When Cs2LiScCl6 in P-3m1 (in the Cs2LiAlCl6 lattice) is calculated with r²SCAN, the εs is 6.8.
We ran r²SCAN on AgAlSiSe4 in I-4 (+2% [001] uniaxial strain) and found that its εs is 8.5.